Computed values

With RPBE on rescaled r2SCAN geometries, we obtain for the substitutional-interstitial Ir-H pair (Ir on the Cu site) in copper in Fm-3m (108-site supercell, pair separation 1.69 Å, 3 common host neighbors, H coordinated by 3 Cu) (remark: not checked against measurements) a binding energy (positive if they attract) of 0.005 eV.
Calculations on the substitutional-interstitial Cu-N pair (Cu on the Mo site) in molybdenum in Im-3m (108-site supercell, pair separation 3.52 Å, 2 common host neighbors, N coordinated by 6 Mo) with RPBE on rescaled r2SCAN geometries (remark: not checked against measurements; the interaction reaches far, so further shells and periodic images may matter) yield a binding energy (positive if they attract) of 0.217 eV.
With DFT (r2SCAN), we obtain for the Mn-H pair (Mn on Cu's site and interstitial H) in CuAl2 in I4/mcm (θ phase structure, 96-site supercell) (remark: not checked against measurements; the functionals find different magnetic states) a binding energy (of the most stable configuration found, positive if they attract) of 0.029 eV.
With rev-vdW-DF2 on r2SCAN+rVV10 geometries, we obtain for single Ca atom on unsupported 1H-phase WSe2 monolayer with one substitutional O at an upper-face Se site (remark: the same calculation in r2SCAN+rVV10 missed its lab check) a binding energy (at its deepest site, against the free atom, positive if bound) of 1.60 eV, an energy relative to the free atom (at the transition state for passing through) of 3.07 eV, an energy relative to an adatom on the pristine sheet (at its deepest site) of -0.96 eV and an energy relative to an adatom on the pristine sheet (at the transition state for passing through) of 3.72 eV.
Calculations on one Re atom on suspended single-layer 1H-WS2 with a vacancy cluster of one W plus its six nearest-neighbour S atoms with rev-vdW-DF2 on r2SCAN+rVV10 geometries (remark: the same calculation in r2SCAN+rVV10 missed its lab check; the empty opening is metastable) yield a binding energy (at its deepest site, against the free atom, positive if bound) of 8.77 eV and an energy relative to an adatom on the pristine sheet (at its deepest site) of -7.42 eV.
With RPBE on r2SCAN+rVV10 geometries, we obtain for lone rhenium atom on a free-standing one-layer GaS membrane with one missing S atom in the top face (remark: the same calculation in r2SCAN+rVV10 missed its lab check) a binding energy (at its deepest site, against the free atom, positive if bound) of 5.38 eV and an energy relative to an adatom on the pristine sheet (at its deepest site) of -5.63 eV.
Calculations on the Al-F pair (Al on Ir's site and F off-centre on a vacant Ir site) in Ir in Fm-3m (108-site supercell) with RPBE on rescaled r2SCAN geometries (remark: the same calculation in r2SCAN missed its lab check on indium's pairs in Cu and Ag; may include binding to the vacancy beside F) yield a binding energy (of the most stable configuration found, positive if they attract) of 0.912 eV.
With HSE06+rVV10 on r2SCAN+rVV10 geometries, we obtain for single Pb atom on freestanding h-BN monolayer with a 21.8° tilt grain boundary of pentagon-heptagon (5-7) pairs containing N-N bonds (remark: the same calculation in r2SCAN+rVV10 missed its lab check) a binding energy (at its deepest site, against the free atom, positive if bound) of 1.08 eV, an energy relative to the free atom (at the transition state for passing through) of 4.24 eV, an energy relative to an adatom on the pristine sheet (at its deepest site) of -0.58 eV and an energy relative to an adatom on the pristine sheet (at the transition state for passing through) of 4.74 eV.
With RPBE on r2SCAN+rVV10 geometries, we obtain for a single Sr atom on free-standing graphene with a divacancy, 4 rim atoms replaced by N and O in turn (remark: the same calculation in r2SCAN+rVV10 missed its lab check) a binding energy (at its deepest site, against the free atom, positive if bound) of 2.70 eV, an energy relative to the free atom (at the transition state for passing through) of -1.20 eV, an energy relative to an adatom on the pristine sheet (at its deepest site) of -2.33 eV and an energy relative to an adatom on the pristine sheet (at the transition state for passing through) of -0.84 eV.
With rev-vdW-DF2 on r2SCAN+rVV10 geometries, we obtain for one Bi atom on free-standing monolayer 1H-MoS2 with Re in place of one Mo (remark: the same calculation in r2SCAN+rVV10 missed its lab check; may not be converged) a binding energy (at its deepest site, against the free atom, positive if bound) of 0.96 eV and an energy relative to an adatom on the pristine sheet (at its deepest site) of -0.56 eV.
With RPBE on r2SCAN+rVV10 geometries, we obtain for single Pb atom on free-standing ML 1T-SnS2 with a top-bottom S vacancy pair at the shortest possible separation (remark: the same calculation in r2SCAN+rVV10 missed its lab check) a binding energy (at its deepest site, against the free atom, positive if bound) of 2.69 eV, an energy relative to the free atom (at the transition state for passing through) of -1.16 eV, an energy relative to an adatom on the pristine sheet (at its deepest site) of -0.85 eV and an energy relative to an adatom on the pristine sheet (at the transition state for passing through) of 0.68 eV.
Calculations on single Sn atom on free-standing ML 1T-HfSe2 with a top-bottom Se vacancy pair at the shortest possible separation with HSE06+rVV10 on r2SCAN+rVV10 geometries (remark: the same calculation in r2SCAN+rVV10 missed its lab check; may not be converged; the empty opening is metastable) yield a binding energy (at its deepest site, against the free atom, positive if bound) of 3.73 eV, an energy relative to the free atom (at the transition state for passing through) of -3.30 eV, an energy relative to an adatom on the pristine sheet (at its deepest site) of -1.77 eV and an energy relative to an adatom on the pristine sheet (at the transition state for passing through) of -1.34 eV.
Calculations on the H-S pair (interstitial H and S on Ru's site) in Ru in P63/mmc (96-site supercell, 4.29 Å apart, sharing 1 host neighbour, H beside 6 Ru) with RPBE on rescaled r2SCAN geometries (remark: not checked against measurements) yield a binding energy (positive if they attract) of -0.001 eV.
Calculations on one Re atom on suspended single-layer 1H-MoSe2 with two vertically aligned Se vacancies, one per face with RPBE on r2SCAN+rVV10 geometries (remark: the same calculation in r2SCAN+rVV10 missed its lab check) yield a binding energy (at its deepest site, against the free atom, positive if bound) of 4.00 eV, an energy relative to the free atom (at the transition state for passing through) of -2.61 eV, an energy relative to an adatom on the pristine sheet (at its deepest site) of -3.43 eV and an energy relative to an adatom on the pristine sheet (at the transition state for passing through) of -2.04 eV.
With RPBE on rescaled r2SCAN geometries, we obtain for the As_Si–O_Ni pair with O off-center in nickel monosilicide in Pnma (MnP prototype, 96-site cell, pair distance d = 4.59 Å vs 3.48 Å between their ideal sites, no host neighbors in common, O 3-fold coordinated by Si) (remark: not checked against measurements; may include binding to the vacancy beside O) a binding energy (positive if they attract) of -0.026 eV.
With HSE06-D3(BJ) on r2SCAN+rVV10 geometries, we obtain for single Se atom on free-standing 1L h-BN with a four-atom vacancy of one N plus its three first neighbours (remark: barely checked against measurements) a binding energy (at its deepest site, against the free atom, positive if bound) of 6.06 eV.
Calculations on the Co-N pair (Co on Al's site and interstitial N) in Al in Fm-3m (108-site supercell, 4.30 Å apart, sharing 1 host neighbour, N beside 4 Al) with PBEsol on rescaled r2SCAN geometries (remark: not checked against measurements; may not be converged with the k-mesh) yield a binding energy (positive if they attract) of 0.023 eV.
With rev-vdW-DF2 on r2SCAN+rVV10 geometries, we obtain for one Pb atom on free-standing monolayer 1H-MoTe2 with one Te vacancy in the upper face (remark: the same calculation in r2SCAN+rVV10 missed its lab check) a binding energy (at its deepest site, against the free atom, positive if bound) of 3.53 eV, an energy relative to the free atom (at the transition state for passing through) of 0.57 eV, an energy relative to an adatom on the pristine sheet (at its deepest site) of -2.38 eV and an energy relative to an adatom on the pristine sheet (at the transition state for passing through) of 1.71 eV.
With rev-vdW-DF2 on r2SCAN+rVV10 geometries, we obtain for one Si atom on free-standing monolayer h-BN with a single B vacancy whose 3 rim atoms are replaced by O (remark: barely checked against measurements) a binding energy (at its deepest site, against the free atom, positive if bound) of 0.99 eV and an energy relative to an adatom on the pristine sheet (at its deepest site) of -0.22 eV.
Calculations on single Cd atom on freestanding 1H-WSe2 monolayer with two adjacent Se column vacancies (four Se atoms missing) with r2SCAN+rVV10 (remark: this method missed its lab check) yield a binding energy (at its deepest site, against the free atom, positive if bound) of 0.98 eV, an energy relative to the free atom (at the transition state for passing through) of 0.34 eV, an energy relative to bulk Cd (at its deepest site) of 0.35 eV, an energy relative to bulk Cd (at the transition state for passing through) of 1.67 eV, an energy relative to an adatom on the pristine sheet (at its deepest site) of -0.75 eV and an energy relative to an adatom on the pristine sheet (at the transition state for passing through) of 0.57 eV.
With rev-vdW-DF2 on r2SCAN+rVV10 geometries, we obtain for one Ti atom on free-standing pristine monolayer 1H-WSe2, at 2% biaxial tension (remark: the same calculation in r2SCAN+rVV10 missed its lab check; at its deepest site the atom has taken the place of one W, which it pushed off) a binding energy (at its deepest site, against the free atom, positive if bound) of 3.14 eV.
Calculations on single Br atom + free-standing monolayer h-BN with a 6-atom, one-ring pore and 6 rim atoms each terminated by one H with RPBE-D3(0) on r2SCAN+rVV10 geometries (remark: barely checked against measurements) yield a binding energy (at its deepest site, against the free atom, positive if bound) of 0.61 eV, an energy relative to ½ Br2 (at its deepest site) of 0.51 eV and an energy relative to an adatom on the pristine sheet (at its deepest site) of -0.13 eV.
Calculations on Pb/1T-HfSe2 monolayer with one upper-face Se monovacancy (one Pb atom, no substrate) with r2SCAN+rVV10 (remark: this method missed its lab check) yield a binding energy (at its deepest site, against the free atom, positive if bound) of 2.90 eV, an energy relative to bulk Pb (at its deepest site) of 0.20 eV and an energy relative to an adatom on the pristine sheet (at its deepest site) of -1.05 eV.
With RPBE on rescaled r2SCAN geometries, we obtain for the Cu-O pair (Cu on Co's site and interstitial O) in Co in Fm-3m (108-site supercell, 2.00 Å apart, sharing 4 host neighbours, O beside 5 Co) (remark: not checked against measurements) a binding energy (positive if they attract) of -0.096 eV.